Simulation summary

Mg6Rh2Au (P-3m1) by DFT (r2SCAN) → formation energy from the elements -0.39 eV per atom
KEu₂Cd₂Sb₃ (Pnma, No. 62) by r2SCAN+rVV10 → formation energy from the elements -0.84 eV per atom
LiBaNdS₃ (Pnma, No. 62) by r2SCAN+rVV10 → formation energy from the elements -2.23 eV per atom
HfIrPdGa (F-43m) by DFT (r2SCAN) → formation energy from the elements -0.79 eV per atom
LaZnGeO (P4/nmm, No. 129) by DFT (r2SCAN) → formation energy from the elements -1.75 eV per atom
C₆H₂₀Br₂N₂O₂ (P-1, No. 2) by r2SCAN+rVV10 → formation energy from the elements -0.41 eV per atom
KCdRhF₆ (Imma, No. 74) by DFT (r2SCAN) → formation energy from the elements -2.29 eV per atom
C₁₁H₁₀N₂O₃S (P-1, No. 2) by r2SCAN+rVV10 → formation energy from the elements -0.23 eV per atom
metanatrolite (Na₂Al₂Si₃O₁₀) (C2, No. 5) by DFT (r2SCAN) → formation energy from the elements -2.95 eV per atom [measured: Na2Al2Si3O10 (phase not stated): formation enthalpy -1242 kcal/mol (298 K)]
LiU₂O₆ (Pnn2, No. 34) by r2SCAN+U → formation energy from the elements -3.12 eV per atom
NaTlCu₂F₈ (I422, No. 97) by r2SCAN+U → formation energy from the elements -2.15 eV per atom
La₂Ag₂In (P4/mbm, No. 127) by DFT (r2SCAN) → formation energy from the elements -0.43 eV per atom